{"formula": "EuZn", "sg": "P4/mmm", "case": "neutral europium vacancy, cell size N_atoms = 32", "xc": "GGA-PBEsol", "density of states within about 0.4 eV of the Fermi level [states/eV per atom]": 2.634, "spin polarisation near the Fermi level [%]": 3.37, "net spin moment of the cell [μB]": 6.947, "largest spin moment on one atom [μB]": 6.824}
{"formula": "YSc₂N", "sg": "R3̄m", "xc": "DFT-LDA", "density of states within about 0.2 eV of the Fermi level [states/eV per atom]": 1.073, "mean Fermi velocity [10⁵ m/s]": 1.907}
{"formula": "Mg₂CdZnO₄", "sg": "Cm", "case": "neutral hydrogen at an interstitial site, cell size N_atoms = 32", "xc": "HSE", "calculated widest gap near the Fermi level [eV]": 2.287, "calculated gap between filled and empty levels [eV]": 0.000}
{"formula": "ZrFeCo₄", "sg": "F4̄3m", "xc": "GGA-PBEsol", "density of states within about 0.4 eV of the Fermi level [states/eV per atom]": 1.212, "spin polarisation near the Fermi level [%]": -61.61, "largest spin moment on one atom [μB]": 2.796}
{"formula": "Co₇Pt", "sg": "Fm3̄m", "case": "palladium at the platinum position, 1 in every 4 substituted", "xc": "DFT-LDA", "density of states within about 0.4 eV of the Fermi level [states/eV per atom]": 1.265, "spin polarisation near the Fermi level [%]": -56.44, "net spin moment of the cell [μB]": 47.37, "largest spin moment on one atom [μB]": 1.782}
{"formula": "Cs2KRhF6", "sg": "Fm-3m", "case": "neutral Cs-on-K antisite, 40-atom cell, from the pure elements", "xc": "MACE-MPA-0 (machine-learned potential)", "formation energy [eV]": 0.9}
{"formula": "Ir₃Co₄", "sg": "R3̄m", "xc": "r2SCAN+rVV10", "magnetic moment [μB/atom]": 1.2}
{"formula": "Ca2GeS4", "sg": "Fddd", "case": "(001) surface, 7.5 Å film", "xc": "r²SCAN", "electron affinity [eV]": 3.7}